With HSE06 hybrid DFT, we obtain for NiAu2Zn in P4mm a calculated bandgap of 0.00 eV.
With r2SCAN+U, we obtain for FeGaF5 in C2/m a net magnetization of 0.00 Bohr magnetons per atom.
Calculations on K3LiMg2Cl8 in P-3m1 with r2SCAN+rVV10 yield a me* of 0.46 m₀.
Calculations on NdTbCu2O2Te2 in P4mm with r2SCAN meta-GGA yield a VB1–VB2 splitting of 0.00 eV.